When Ni4S (I-42m, tetragonal) (same cell size and shape as Pd4S) is calculated with PBEsol+DMFT, the largest persistent d-electron local moment in the paramagnet is 0.389 μ_B, the maximum instantaneous local moment of a d shell is 1.019 μ_B and the mass enhancement factor is 2.742.
We ran PBEsol+DMFT on NiPt3 (P4/nmm, tetragonal) and found that its largest persistent d-electron local moment in the paramagnet is 0.358 μ_B, its maximum instantaneous local moment of a d shell is 1.042 μ_B and its mass enhancement factor is 1.370.
When Co3Mn (P-6m2, hexagonal) is calculated with PBEsol+DMFT, the largest persistent d-electron local moment in the paramagnet is 0.545 μ_B, the maximum instantaneous local moment of a d shell is 2.110 μ_B and the mass enhancement factor is 1.727.
When Se4Te2V3 (Cm, monoclinic) (+1% uniaxial strain parallel to [010]) is calculated with PBEsol+DMFT, the largest persistent d-electron local moment in the paramagnet is 0.608 μ_B, the maximum instantaneous local moment of a d shell is 1.968 μ_B and the mass enhancement factor is 1.465.
When Cu4Ti3 (I4/mmm, tetragonal) is calculated with PBEsol+DMFT, the largest persistent d-electron local moment in the paramagnet is 0.376 μ_B, the maximum instantaneous local moment of a d shell is 1.699 μ_B and the mass enhancement factor is 1.336.
When TiCo4Ge3 (I4/mmm) (-1.2% biaxial strain in the (001) plane) is calculated with PBEsol+DMFT, the largest persistent d-electron local moment in the paramagnet is 0.341 μ_B, the maximum instantaneous local moment of a d shell is 1.578 μ_B and the mass enhancement factor is 1.587.
We ran PBEsol+DMFT on 1T-vanadium diselenide (under 1 GPa) and found that its largest persistent d-electron local moment in the paramagnet is 0.621 μ_B, its maximum instantaneous local moment of a d shell is 1.940 μ_B and its mass enhancement factor is 1.610.
When In3Nb2Sc (Cmmm, orthorhombic) is calculated with PBEsol+DMFT, the largest persistent d-electron local moment in the paramagnet is 0.105 μ_B, the maximum instantaneous local moment of a d shell is 1.744 μ_B and the mass enhancement factor is 1.090.
We ran PBEsol+DMFT on Nb2S8VW (Pmm2, orthorhombic) and found that its largest persistent d-electron local moment in the paramagnet is 0.740 μ_B, its maximum instantaneous local moment of a d shell is 1.899 μ_B and its mass enhancement factor is 1.441.
When Co2Cr (Cm, monoclinic) is calculated with PBEsol+DMFT, the largest persistent d-electron local moment in the paramagnet is 0.297 μ_B, the maximum instantaneous local moment of a d shell is 2.043 μ_B and the mass enhancement factor is 1.520.
We ran PBEsol+DMFT on D019 WCo3 (P63/mmc) (+2.4% biaxial strain in the (0001) plane) and found that its largest persistent d-electron local moment in the paramagnet is 0.226 μ_B, its maximum instantaneous local moment of a d shell is 1.465 μ_B and its mass enhancement factor is 1.512.
We ran PBEsol+DMFT on MnSe3V (P21/m, monoclinic) (ε_biax = +1.5% in the (001) plane) and found that its largest persistent d-electron local moment in the paramagnet is 3.810 μ_B and its maximum instantaneous local moment of a d shell is 3.944 μ_B.
We ran PBEsol+DMFT on AgCo2NiRu2 (Amm2, orthorhombic) and found that its largest persistent d-electron local moment in the paramagnet is 0.896 μ_B, its maximum instantaneous local moment of a d shell is 1.666 μ_B and its mass enhancement factor is 1.932.
We ran PBEsol+DMFT on Fe6NO (R-3, rhombohedral) and found that its largest persistent d-electron local moment in the paramagnet is 2.202 μ_B and its maximum instantaneous local moment of a d shell is 2.624 μ_B.
We ran PBEsol+DMFT on BaCuSeO6 (P312) (on the lattice of BaCuTeO6) and found that its largest persistent d-electron local moment in the paramagnet is 0.190 μ_B, its maximum instantaneous local moment of a d shell is 0.945 μ_B and its mass enhancement factor is 1.202.
When Hf2MnRu3 (R-3m, rhombohedral) is calculated with PBEsol+DMFT, the largest persistent d-electron local moment in the paramagnet is 2.006 μ_B and the maximum instantaneous local moment of a d shell is 2.731 μ_B.